Simulation summary

* amorphous indium zinc oxide with an atomic In:Zn ratio of 5:1, O atom (bonded to 3 In and 1 Zn; 3.14 Å from the defect) at interstitial H (charge +1; as a hydroxyl; nearest metals Zn at 2.4 Å, In at 2.6 Å, In at 2.7 Å, In at 2.8 Å and Zn at 2.8 Å): HSE06 on r2SCAN geometries (remark: such values missed their lab check; a learned potential made the glass) ¹⁷O QCC (C_Q) 2.43 MHz
* interstitial In near the a-SiO$_{2}$/a-InGaZnO$_{4}$ interface (model 2), host a-SiO$_{2}$, depth from interface 1: 0.6 Å, bonded neighbors: 6 O at q = +3, 6 O at q = +1: TASK (remark: one site in one model; includes a wider rearrangement of the stack; not converged with the cell's size; the same calculation in HSE06 missed its lab check) E(+3/+1) − E$_{V}$, with E$_{V}$ of amorphous InGaZnO$_{4}$ 1.71 eV
* amorphous GeO2, one H2O molecule, at one cell's bottleneck, in a ring of 9 Ge and 9 O atoms, centred 2.26 Å from the nearest atom of the undisturbed glass, closest contact H to O 1.86 Å, at the transition state: r2SCAN+rVV10 (remark: a learned potential made the glass; a lower path may be missing) highest harmonic normal-mode frequency of the gas species with the glass network fixed 3760 1/cm, 2nd highest harmonic eigenfrequency of the guest with the glass immobilised 3630 1/cm, ω$_{harm}$ of the guest (3rd highest mode, fixed host) 1570 1/cm, 4th largest harmonic wavenumber of the guest species with the host immobilized 750 1/cm, 5th largest harmonic wavenumber of the guest species with the host immobilized 680 1/cm, 6th largest harmonic wavenumber of the guest species with the host immobilized 300 1/cm
* SiHI2 adsorbed on Si-terminated NbSi2(10-12) precovered with 9.1 Cl per nm², 1.53 nm² cell: RPBE//rev-vdW-DF2 (remark: the same calculation in rev-vdW-DF2 missed its lab check on clean surfaces; the surface itself rearranges; the layer rearranges into a higher form than its reference, and a lower one may exist; the layer has a lower arrangement that the search missed; the search may have missed a lower arrangement of the layer; may include a further rebuilding of the surface) formation energy w.r.t. HI(g) + SiH$_{4}$(g) + H$_{2}$(g) -0.06 eV
* aqueous conversion of [Hf(C7H3NO4)(OH)2(H2O)2] (pentagonal bipyramidal, singlet, ligand bound by 2 carboxyl O and 1 ring N) to [Hf(C7H3NO4)(OH)2(H2O)3] (dodecahedral, singlet, ligand bound by 2 carboxyl O and 1 ring N), balanced by liquid water; ligand, in any protonation state: dipicolinate: PBE0-D3(BJ)/SMD//B3LYP-D4 with no outer waters (remark: not checked against measurements) standard Gibbs energy change (ΔG°, 25 °C) 27.3 kJ/mol
* monoclinic HfO2(001) between Ti3AlC(001) electrodes, O atom (bonded to 3 Hf at 2.01 to 2.22 Å; 2.5 Å from the defect's centre; 4.9 Å into the monoclinic HfO2(001) from the electrode's outer plane) at F on O's site (2.7 Å into the monoclinic HfO2(001) from the electrode's outer plane) in a stack: LAK ΔSCF on r2SCAN geometries (remark: atoms' shifts narrowly missed their lab check; one small model of the interface; atoms move off their sites; the stack's own moments are left out) O 1s binding energy shift with respect to the same atom without the defect -0.36 eV
* Si dangling bond (backed by two Si and one O) with added H near the interface of Al-doped HfO2/SiO2 on Si(001), d = 0.5 Å into Si, interface 4: lower Si(001)/SiO$_{2}$: HISS (remark: one site in one model; shallow levels aren't counted; a lower structure may be missing) stable charge state throughout the Si band gap 0.00 e
* Ge(111), with one H on each top Ge atom, after adsorbing 4.8 HCl per nm², removal of one surface atom as GeCl4(g), 1.25 nm² cell: HSE06//r2SCAN+rVV10 (remark: not checked against measurements; a rebuilt layer, which a real surface needn't reach; an upper bound) lowest removal energy found among the sites, with any ligands supplied by the surface 2.96 eV
* a shorted capacitor of polar (Pca21) Hf0.5Zr0.5O2 (001) between Ta-ended TaN(111) electrodes, 8 cation planes thick, ordered alloy, rock-salt TaN strained to fit the film, abrupt single-domain model, polarization counted from cubic fluorite, with 1/2 O removed and 1/2 N added for each outermost cation at its top interface, polarized toward the top interface: RPBE on r2SCAN+rVV10 geometries (remark: the same calculation in HSE06 missed its lab check; an electrode reconstructed; a band edge is near the Fermi level in r2SCAN+rVV10, so carriers may spill into the film; electrons in the film probably pin an interface's barrier) n-type SBH (polarization away from the interface) 0.81 eV, electron injection barrier at the electrode to which the polarization points 0.16 eV, Φ$_{p}$ (P pointing away from the interface) 3.33 eV, Φ$_{p}$ (P pointing toward the interface) 3.98 eV
* 4H-SiC [P63mc], Mg on Si's site next to P on C's site, 4H polytype, charge 0, spin 1/2, on the quasi-cubic site of C and the quasi-cubic site of Si, about Cs symmetry, nucleus: P with 3 Si at 2.13 to 2.15 Å and 1 Mg at 2.34 Å, part of the defect, 3.22 Å from the atom with the most spin: DD-PBE0 on HSE06 geometries (remark: rough, as it's sensitive to the k-mesh; the isotropic part lacks core polarization) ³¹P isotropic hyperfine interaction a$_{iso}$ 38.2 MHz, b(³¹P) (A∥ = a + 2b) 12.7 MHz
* indium on the aluminum site near the interface of a-Al$_{2}$O$_{3}$ on a-In$_{3}$GaZn$_{2}$O$_{8}$, 0.3 Å deep in the a-Al$_{2}$O$_{3}$ layer measured from interface 1, bonded to 4 O: HISS (remark: one site in one model; shallow levels aren't counted; a charge may be bound only by the small cell) stable charge state q at E$_{F}$ = E$_{V}$ (amorphous In$_{3}$GaZn$_{2}$O$_{8}$) 1 e, stable charge state at the CBM of amorphous In$_{3}$GaZn$_{2}$O$_{8}$ 0.00 e
* polar o-phase (Pca21) Hf$_{0.5}$Zr$_{0.5}$O$_{2}$ (111) layer between two grounded Pt (111) contacts, 6 cation planes thick, ordered alloy, fcc Pt strained to fit the film, abrupt single-domain model, polarization counted from cubic fluorite, with 1/2 O added and 1/2 H added for each outermost cation at its top interface, polarized toward the top interface: RPBE on r2SCAN+rVV10 geometries (remark: the same calculation in HSE06 missed its lab check; an electrode reconstructed) n-type SBH (polarization away from the interface) 2.26 eV, electron injection barrier at the electrode to which the polarization points 2.49 eV, Φ$_{p}$ (P pointing away from the interface) 1.88 eV, Φ$_{p}$ (P pointing toward the interface) 1.64 eV
* Si diffusion along the Σ3 (111)[1-10] symmetric tilt grain boundary in fcc Cu: r2SCAN (remark: this method missed its lab check) Q ∥ [1$\bar{1}$0] (incl. any defect formation) 1.79 eV, Q ∥ [11$\bar{2}$] (incl. any defect formation) 1.79 eV, activation energy difference relative to bulk diffusion, along the easiest direction -0.02 eV, minimum Q$_{gb}$ plus segregation energy, relative to lattice diffusion -0.05 eV
* hexagonal La$_{2}$O$_{3}$, $\mathrm{Si_{i}}$: r2SCAN with HSE06 band edges (remark: r2SCAN misplaces the host's 4f levels; a lower state may be missing; an unsure finite-size correction; the host's gap may be too narrow) (4+/2+) charge transition level below the CBM 1.75 eV
* monoclinic ZrO$_{2}$ [P2$_{1}$/c], nearest-neighbor $\mathrm{Sc_{Zr}}$–$\mathrm{Ta_{Zr}}$ pair, charge -1, spin 1/2, about C1 symmetry, nucleus: Sc with 7 O at 2.07 to 2.36 Å, part of the defect, 3.27 Å from the atom with the most spin: DD-PBE0 on HSE06 geometries (remark: not checked against measurements) eQV_zz/h at the ⁴⁵Sc nucleus -9.69 MHz
* ZnSe, $\mathrm{B_{Se}}$: HSE06 (remark: the host's gap may be too narrow) (3+/0) charge transition level above the VBM 0.78 eV, (3+/0) charge transition level below the CBM 1.64 eV
* amorphous indium zinc oxide with an atomic In:Zn ratio of 1:2, Zn atom (neighbours O at 2.03, 2.06, 2.11 and 2.28 Å; H at 1.65 Å; nearest metal Zn at 2.80 Å; 1.65 Å from the defect) at an O vacancy holding one H (charge -1; as H on metal; the missing O was bonded to 4 Zn; nearest metals Zn at 1.7 Å, Zn at 1.8 Å, Zn at 2.3 Å, Zn at 3.2 Å and Zn at 3.4 Å): r2SCAN (remark: not checked against measurements; a learned potential made the glass; it may ionize in a larger cell; metals trap two of the electrons, and in HSE06 such forms are almost never as stable as charge +1; includes a lasting rearrangement of the glass; without the cell's charged background, about 0.2 eV higher per unit of positive charge; with the core hole its sign may differ) initial-state Zn 1s core-level binding energy shift relative to the Zn average in the defect-free film 0.47 eV, initial-state zinc 1s core-electron binding energy minus that of the same atom without the defect 0.54 eV
* interstitial molecular O$_{2}$ in amorphous In-Ga-Zn-O with In:Ga:Zn of 1:4:1, electron chemical potential at the CBM, O$_{2}$ gas reservoir: HSE06 (remark: a learned potential made the glass; not checked against measurements, and a related check on crystals missed; without dispersion) standard deviation of the defect formation energy over void-adjacent sites (q = 0) 0.40 eV, standard deviation of the defect formation energy over void-adjacent sites (q = -1) 0.35 eV, standard deviation of the defect formation energy over void-adjacent sites (q = -2) 0.21 eV
* the aqueous cleavage of the Ge-Ge bond of Ge(OH)3-GeH3 (a cluster model of germanium) by NH2O⁻, 3 further explicit waters, etchant at 1 mol/L, associative path: ωB97M-V/C-PCM//B3LYP-D4 (remark: this method missed its lab check; ωB97M-V's barriers for Ge and SiGe are far above those from measured etch rates) maximum Gibbs energy rise from the reactants or any minimum to a later transition state at 25 °C 74.3 kJ/mol, log10 of the reaction rate per bond in 1/s from the Eyring equation at 25 °C with 1 M etchant -0.2
* HfZrO$_{4}$ [P2$_{1}$], $\mathrm{Pd_{Hf}}$, chemically ordered alloy: r2SCAN with HSE06 band edges (remark: less sure for a partly filled d or f shell; the host's gap may be too narrow) (2-/3-) charge transition level above the VBM 3.83 eV, (2-/3-) charge transition level below the CBM 1.87 eV, (3-/4-) charge transition level above the VBM 4.16 eV, (3-/4-) charge transition level below the CBM 1.55 eV
* WOCl$_{4}$ + GeH$_{3}$ → WOCl$_{3}$ + GeH$_{3}$Cl (abstraction, gas phase): PBE0-D3(BJ)//ωB97X-D3(BJ) (remark: the same calculation in ωB97M-V missed its lab check on transition metals' reaction enthalpies; strong spin-orbit coupling is left out) ΔH of reaction at 298 K -118.8 kJ/mol
* bare Mo(110) surface, one impact of a neutral 25 eV H atom, incidence: normal, impact parameters: 0.87 Å (first-layer Mo) and 0.84 Å (Mo, 2.1 Å deep), slab temperature: 0 K, depth origin: topmost host atom, positive downward: r2SCAN molecular dynamics (remark: one trajectory, not a mean; leaves out the loss to the electrons, which may be larger) instantaneous projectile kinetic energy (t = 0.1 fs) 25.67 eV, instantaneous projectile kinetic energy (t = 1 fs) 26.79 eV, instantaneous projectile kinetic energy (t = 1.9 fs) 27.34 eV, instantaneous projectile kinetic energy (t = 2.8 fs) 23.51 eV, instantaneous projectile kinetic energy (t = 3.8 fs) 20.03 eV, instantaneous projectile kinetic energy (t = 4.7 fs) 25.90 eV
* N2H4 adsorbed on fluorinated anatase TiO2(101), with 5.2 terminal F and 5.2 bridging F per nm², coverage 0.86 per nm², intact: r2SCAN+rVV10 net charge of the adsorbed species by Bader partitioning 0.29 e, shift in the local vacuum level above the surface upon adsorption -0.71 eV
* bixbyite Sc$_{2}$O$_{3}$, nearest-neighbor $\mathrm{F_{O}}$–$\mathrm{Vac_{O}}$ pair, charge state -1: r2SCAN (remark: such values missed their lab check, which had only other elements) defect-induced change in the 2p binding energy of one scandium atom 3.6 Å from the center of the defect (initial-state model, relative to the perfect crystal) 0.07 eV, defect-induced change in the 2p binding energy of one scandium atom 3.7 Å from the center of the defect (initial-state model, relative to the perfect crystal) -0.99 eV, defect-induced change in the 2p binding energy of one scandium atom 4.1 Å from the center of the defect (initial-state model, relative to the perfect crystal) -0.80 eV, defect-induced change in the 2p binding energy of one scandium atom 4.7 Å from the center of the defect (initial-state model, relative to the perfect crystal) -0.81 eV
* bare (110)-oriented RuAl surface, ordered monolayer of the phosphonic acid C6H7O3P (R-PO(OH)2 → RPO3H* + ½ H2, R = phenyl), coverage 3.19 molecules nm⁻², 2 per surface cell: rev-vdW-DF2 (remark: this kind of calculation missed its lab check; r2SCAN+rVV10's magnetism here may be an artefact; such tilts were far too large; a ring has leant over, and binds through its carbons) tail tilt ⟨θ⟩ from the surface normal 70.5 deg
* bilayer of α-In$_{2}$Se$_{3}$-type In$_{2}$S$_{3}$, upper layer fourfold side up and lower layer fourfold side down, sliding from AbBcA BaCcB to AbBcA CbAaC stacking, biaxial strain of +2%, stacking sequence read from the bottom up, capital letters denote anions: optB86b-vdW (remark: not checked against measurements) unit-cell parameter frozen at the single-layer value for the imposed strain 3.960 Å, shift in the vacuum electrostatic potential step, Δ(V$_{above}$ − V$_{below}$) -6.1 mV, switchable 2D polarization (half the absolute change in out-of-plane dipole moment per unit area) 0.027 pC/m, max. interlayer shear stress 425 MPa, 2D stiffness coefficient C11 of a single layer 68.0 N/m, 2D stiffness coefficient C12 of a single layer 26.6 N/m
* amorphous ZrO$_{2}$ film on amorphous Al$_{2}$O$_{3}$, O atom (bonded to 3 Zr at 1.98 to 2.24 Å; 0.8 Å from the defect's centre; 1.5 Å into the amorphous ZrO2 from the interface) at an O vacancy (charge +2; 1.9 Å into the amorphous ZrO2 from the interface) in a stack: PBEsol ΔSCF on HSE06 geometries (remark: atoms' shifts narrowly missed their lab check; one small model of the interface; includes a wider rearrangement of the stack; atoms move off their sites; the defect has rebonded away from its first site) E$_{B}$ − ⟨E$_{B}$⟩ for O 1s (average taken inside the amorphous ZrO$_{2}$ without the defect) 0.66 eV, ΔE$_{init}$(O 1s) relative to the mean binding energy inside defect-free a-ZrO$_{2}$ 0.53 eV, core-hole relaxation contribution to the O 1s chemical shift vs. the defect-free a-ZrO$_{2}$ interior average 0.13 eV
* zinc-blende ZnS [F$\bar{4}$3m], nearest-neighbor $\mathrm{Ag_{Zn}}$–$\mathrm{Cl_{S}}$ pair, energetically preferred configuration in each charge state: DD-r2SCAN (remark: not checked against measurements) lowest principal value of the elastic dipole tensor for q = +1, E$_{F}$ = E$_{VBM}$ (positive = expansive) 3.3 eV, intermediate principal value of the force dipole tensor (elastic dipole, positive for dilation of the crystal) in the +1 charge state, E$_{F}$ at the valence band top 7.7 eV, largest elastic dipole eigenvalue at charge +1, Fermi energy at the valence-band maximum (positive if the lattice expands) 9.5 eV
* Ir(111)-(2×2)-O (fcc hollow, 1/4 ML), band of the bend of CH bonded to two C and Ru (mixed with the twist of CH2 bonded to two C; C-C stretch of CH bonded to two C and Ru; the 3rd highest in wavenumber of 6 such; 5 modes per cell) at the reacting site after the step Ru(EtCp)2 → C14H17Ru* + H* (Ru(EtCp)2 dissociates at a C-H bond of an ethyl's CH3), 1.0 nm² per periodic cell: r2SCAN+rVV10 (remark: such values missed their lab check in r2SCAN+rVV10; the product may have lower forms) ν̃_harm of the band's lowest-wavenumber component 1207 1/cm, harmonic wavenumber of the highest mode in the band 1271 1/cm
* the aqueous equilibrium [MoO(OH)3(H2O)] + H3PO4 ⇌ [MoO(H2PO4)(OH)2(H2O)2], ligand, in any protonation state: phosphate: r2SCAN-D4/SMD//B3LYP-D4 with no outer waters (remark: not checked against measurements, and ωB97M-V/SMD's mean absolute error on binding constants is 9.3 log units) log K at 25 °C 5.1
* amorphous InGaZnO4, O atom (bonded to 1 In and 2 Ga; 2.96 Å from the defect) at an O vacancy holding one H (charge -1; as H on metal; the missing O was bonded to 1 In, 2 Ga and 1 Zn; nearest metals Zn at 1.9 Å, Ga at 1.9 Å, In at 2.5 Å, Ga at 2.9 Å and Ga at 3.1 Å): r2SCAN (remark: such values missed their lab check; a learned potential made the glass; it may ionize in a larger cell; metals trap two of the electrons, and in HSE06 such forms are almost never as stable as charge +1; includes a lasting rearrangement of the glass) ¹⁷O QCC (C_Q) 5.61 MHz, quadrupolar asymmetry parameter η$_{Q}$ 0.35
* bare m-WO$_{3}$(001), reaction H2S → SH* + H* (dissociative adsorption), in-plane supercell area 1.08 nm²: RPBE//r2SCAN+rVV10 (remark: not checked against measurements) E$_{ads}$ before reaction (negative = bound) -0.10 eV, reaction energy from separated reactants to product 1.04 eV